Q: What does DFT-r2SCAN give for Y3NiRh (P21/m)?
A: The heat of formation is -0.51 eV/atom.

Task: estimate the DFT-r2SCAN result for triple perovskite LiBa3Os2O9.
Answer: heat of formation -2.19 eV/atom

Task: estimate the DFT-r2SCAN result for TmCuSn (P6_3/mmc).
Answer: heat of formation -0.59 eV/atom

Task: estimate the DFT-r2SCAN result for Pu2O2S (P6_3/mmc).
Answer: heat of formation -3.10 eV/atom

Task: estimate the DFT-r2SCAN result for Fe2Pd3 (I4/mmm).
Answer: heat of formation -0.14 eV/atom

Q: What does DFT-r2SCAN give for Y3Ru3Ge2Si (P-62m)?
A: The heat of formation is -0.82 eV/atom.

Q: What does r2SCAN+rVV10 give for Na3TcCl7 (Cm)?
A: The heat of formation is -1.60 eV/atom.

Task: estimate the DFT-r2SCAN result for La2NpPuN6 (P21/c).
Answer: heat of formation -1.44 eV/atom

Task: estimate the DFT-r2SCAN result for ordered NbSI0.5Cl0.5 (Imm2).
Answer: heat of formation -1.23 eV/atom

Q: What does r2SCAN+rVV10 give for ordered K0.5Na0.5SH (C2/m)?
A: The heat of formation is -0.86 eV/atom.

Q: What does DFT-r2SCAN give for Nb13Au3 (Pmmm)?
A: The heat of formation is -0.11 eV/atom.

Q: What does DFT-r2SCAN give for Y7CoSe5 (Cmc2_1)?
A: The heat of formation is -1.56 eV/atom.

Task: estimate the DFT-r2SCAN result for LaCuIn4 (Cmcm).
Answer: heat of formation -0.42 eV/atom

Task: estimate the DFT-r2SCAN result for SrLaPdAg (Amm2).
Answer: heat of formation -0.49 eV/atom

Task: estimate the r2SCAN+rVV10 result for Ag3ReBr6Cl2 (C2/m).
Answer: heat of formation -0.47 eV/atom

Task: estimate the DFT-r2SCAN result for ZnInGaSe2S2 (P1).
Answer: heat of formation -0.81 eV/atom